First-principles data

PBE+D3(BJ) predicts that a neutral Se vacancy in HfSSe (P-3m1) (24-atom cell, from the pure elements) (remark: doubtful) has a formation energy of 3.65 eV.
LDA predicts that a neutral Va<sub>Ti</sub> center in Ti<sub>2</sub>SiGe (#12) (supercell size: 28 atoms, reference: pure elements) (remark: doubtful: it includes the strain energy of another functional's geometry) has a formation energy of 2.20 eV.
PET-OMAD-S (machine-learned potential) predicts that a neutral Va<sub>Sn</sub> center in Li<sub>4</sub>Mg<sub>2</sub>PbSn (#166) (supercell size: 32 atoms, reference: pure elements) has a formation energy of 1.94 eV.
WC gives a neutral Si vacancy in hexagonal diamond Si (P63/mmc) (48-atom cell, from the pure elements) (remark: doubtful: it includes the strain energy of another functional's geometry) a formation energy of 3.43 eV. As measured, Si (Fd-3m) has a vacancy formation energy of 3.6 eV (error 0.5 eV).
r2SCAN predicts that a neutral Cu interstitial in Cd4S3Se (P3m1) (32-atom cell, from the pure elements) has a formation energy of 2.08 eV.
r2SCAN gives a neutral Ba-on-Mo antisite in cubic perovskite BaMoO3 (Pm-3m) (35-atom cell, from the pure elements) a formation energy of 1.79 eV.
SCAN gives a neutral Va<sub>Sc</sub> center in Sc<sub>2</sub>CO (#166) (supercell size: 28 atoms, reference: pure elements) (remark: doubtful: it includes the strain energy of another functional's geometry) a formation energy of 7.29 eV.
PET-OMAD-S (machine-learned potential) gives a neutral Ta<sub>Zr</sub> center (site 1 of 3) in ZrTaC<sub>2</sub> (#25) (supercell size: 24 atoms, reference: pure elements) a formation energy of 0.63 eV.
PET-OMat-S (machine-learned potential) predicts that a neutral N interstitial in YSc5N6 (C2/m) (24-atom cell, from the pure elements) has a formation energy of 2.87 eV.
PET-MAD-S 1.6 (machine-learned potential) predicts that a neutral B<sub>i</sub> center in CuAl<sub>6</sub> (#12) (35-atom simulation cell, Al-rich chemical potentials) has a formation energy of 1.17 eV.
MACE-MPA-0 (machine-learned potential) gives a neutral O<sub>i</sub> center in HfZrTi<sub>4</sub>N<sub>6</sub> (#2) (supercell size: 24 atoms, reference: pure elements) a formation energy of 0.77 eV.
PBEsol predicts that a neutral Si-on-Ni antisite in PtPd3Ni2Si3 (Amm2) (36-atom cell, from the pure elements) has a formation energy of 2.37 eV.
PBE+D4 gives a neutral Se<sub>Sb</sub> center (site 1 of 5) in BiSb<sub>5</sub>Se<sub>3</sub>Te<sub>6</sub> (#1) (supercell size: 30 atoms, reference: pure elements) (remark: doubtful: it includes the strain energy of another functional's geometry) a formation energy of 1.00 eV.
optB88-vdW predicts that a neutral C vacancy (site 1 of 2) in Ge2SiC (Cm) (32-atom cell, from the pure elements) (remark: doubtful: it includes the strain energy of another functional's geometry) has a formation energy of 0.46 eV.
PBE gives a neutral C<sub>i</sub> center in tetragonal tungsten disilicide (27-atom simulation cell, W-rich chemical potentials) (remark: doubtful: it includes the strain energy of another functional's geometry) a formation energy of 4.94 eV.
PBEsol predicts that a neutral Va<sub>W</sub> center in WMo<sub>3</sub>N<sub>4</sub> (#164) (supercell size: 32 atoms, reference: pure elements) has a formation energy of -0.44 eV.
LDA gives a neutral Va<sub>Si</sub> center (5-fold site) in CaBe2Ge2-type CeIr<sub>2</sub>Si<sub>2</sub> (supercell size: 30 atoms, reference: pure elements) a formation energy of 4.19 eV.
r2SCAN predicts that a neutral Va<sub>Mn</sub> center in manganese aluminate spinel (supercell size: 28 atoms, reference: pure elements) has a formation energy of 5.42 eV.
PBEsol gives a neutral Se vacancy (next to 1 Cd and 3 Hg) in Cd3Hg2Se2Te3 (Cm) (30-atom cell, from the pure elements) a formation energy of 1.45 eV.
PBEsol predicts that a neutral Va<sub>Zr</sub> center in ZrTiWSi<sub>6</sub> (#3) (supercell size: 36 atoms, reference: pure elements) has a formation energy of 3.91 eV.
revPBE gives a neutral Va<sub>Ti</sub> center (site 2 of 2) in BST50 (#8) (supercell size: 30 atoms, reference: pure elements) (remark: doubtful: it includes the strain energy of another functional's geometry) a formation energy of 14.16 eV.
r²SCAN+SOC predicts that a neutral C<sub>i</sub> center in HfTiGe<sub>2</sub>Si<sub>2</sub> (#22) (supercell size: 36 atoms, reference: pure elements) (remark: doubtful: it includes the strain energy of another functional's geometry) has a formation energy of 1.40 eV.
MACE-MPA-0 (machine-learned potential) predicts that a neutral Nb<sub>Ta</sub> center in TaNbN<sub>2</sub> (#25) (supercell size: 32 atoms, reference: pure elements) has a formation energy of 0.02 eV.
PBE predicts that a neutral Si<sub>i</sub> center in YScSi<sub>2</sub>O<sub>7</sub> (#12) (supercell size: 44 atoms, reference: pure elements) (remark: doubtful: it includes the strain energy of another functional's geometry) has a formation energy of 4.88 eV.